rVV10 gives BaPb<sub>2</sub>C<sub>2</sub>O<sub>6</sub>F<sub>2</sub> (space group #166) an energy of formation of -2.12 eV/atom.